| Compound | Space group | System | Method | Density of states within about 0.4 eV of the Fermi energy [states/eV per atom] |
|---|---|---|---|---|
| Nb-Rh-Zn compound Nb2Rh3Zn | P4/mmm | neutral vacant niobium site (VNb), 24-atom cell | PBEsol | 0.661 |
| Ti-Pd-Ni compound TiPdNi4 | F-43m | neutral carbon interstitial (C_i), 24-atom cell | HSE12 | 0.444 |
| Ti-Ta compound TiTa5 | P2_1/m | - | HSEsol | 1.129 |
| In3Se4 | R-3m | Ti substituting for In (3-fold site), 1 in 12 | r2SCAN+rVV10 | 0.267 |